compound; space group; system; method; remark; result
ZrTi2Se6; -; sheet; HISS; doubtful; ionization potential (IP) 6.03 eV
tetragonal BaPd₄Ge₄; I4/m; -; MS-PBEl; doubtful: it includes the strain energy of another functional's geometry; ΔEf -0.59 eV/atom
monoclinic Ni₇In₃; C2/m; -; DFT-PBEsol; doubtful: the average over energy may be far from the value at the Fermi level itself, and can even change the other way; electronic density of states near the Fermi level (within about 0.2 eV) 0.759 states/eV per atom
lanthanum zirconate pyrochlore; -; Lu dopant on a La site, substituted fraction x = 1/8; DFT-HSE06; -; "calculated width of the largest electronic gap close to EF 5.564 eV; calculated E_gap (HOMO-LUMO) 5.564 eV"